Calculated properties

According to PBE+D3(BJ), In3Ga3Se5Te (space group Cm, no. 8) has a lattice constant a of 20.01 Å, a lattice constant b of 3.948 Å, a lattice constant c of 9.394 Å, a density of 5.365 g/cm³, a mean distance to the nearest neighbour of 2.540 Å and a β of the conventional cell of 116.2 °.

According to DFT (PBEsol), Pb3SeTe2 (space group P-6m2, no. 187) has a lattice constant a of 4.387 Å, a lattice constant c of 11.52 Å, a density of 8.270 g/cm³ and a mean distance to the nearest neighbour of 3.156 Å.